Ba2 Ge2 Mg6 Si1 [Amm2, No. 38] / SCAN+rVV10 (remark: doubtful: it includes the strain energy of another functional's geometry) / energy relative to the composition-weighted average of Ba2Mg6Ge3 and Ba2Mg6Si3 in their P-62m forms: -0.056 meV atom⁻¹